CsHgBi (#194) / r2SCAN+rVV10 / ρ: 7.16 g/cc / formation energy with respect to competing phases: -34 meV per atom / cohesive energy E_c: 1.75 eV per atom / total DOS at the Fermi energy: 0.07 per eV per atom
ZnSO4 (Pnma) / r²SCAN / bulk modulus: 80 GPa
ordered Hf0.75Zr0.25N (#221) / r²SCAN / atomic volume: 12 A^3/atom
K3Bi2 (#15), (010) surface plane / r2SCAN+rVV10 / work function φ: 2.1 eV